DFT results

- Ba3S2Se in P-3m1: DFT-r2SCAN electron effective mass 0.44 m_0
- ScInN2 in P3m1: DFT (LDA) electron effective mass 0.22 m_0
- ZrPbO4 in I41/a: mBJ electron effective mass 0.53 m_0
- Ca4ZnCdAs4 in Cm: DFT (LDA) electron effective mass 0.33 m_0
- Cs2AsNO6 in Pmm2: DFT (LDA) electron effective mass 0.79 m_0
- LaInS2 in R-3m: TM electron effective mass 1.13 m_0
- Sr3CaSO3 in Amm2: r2SCAN+D3(BJ)-ATM (remark: doubtful) electron effective mass 0.48 m_0
- TiMnCoGe in F-43m: DFT-r2SCAN electron effective mass 2.31 m_0
- Lu2TeSeH2 in P-6m2, periodic 1/1 multilayer: WC electron effective mass 0.23 m_0
- HfGeO4 in I41/amd: r2SCAN+D3(BJ)-ATM electron effective mass 0.47 m_0
- GaAl2As2Sb in P3m1: DFT-HSE06 electron effective mass 0.08 m_0
- Mg2SnGeP4 in I-4: DFT-r2SCAN (remark: doubtful) electron effective mass 0.45 m_0